Computed values

Formula, Symmetry, Method, E_f [eV per atom], observed
NbBe3, R-3m, DFT (PBE), -0.23, -
perchlorate of potash, No. 180, r2SCAN meta-GGA, -0.71, KClO4 (Pnma): formation enthalpy -432.8 kJ/mol (298.15 K)